Ca2CmNbO6 (Pc, #7); DFT (r2SCAN); distance to the next valence band of its spin: 0.00 eV